Simulation summary

Compound & Space group & System & Functional & Remark & Electron affinity [eV] \\
\hline
rhombohedral cadmium(II) chloride & R-3m & nanosheet, 4 layers & HSE06@PBE & - & 4.0 \\
In₃Ga₃Se₄Te₂ & - & nanosheet & r2SCAN+rVV10 & doubtful & 3.9 \\